r2SCAN predicts that migration of the Ga interstitial in Ta₂N (space group P-31m) has a Bader charge of Ga (in the lowest state) of -1.17 e, a magnetic moment of Ga (in the lowest state) of 0 μB, a relaxation volume (in the lowest state) of 18.3 Å³, a shortest Ga-Ta distance (in the lowest state) of 2.36 Å and a shortest Ga-N distance (in the lowest state) of 2.68 Å.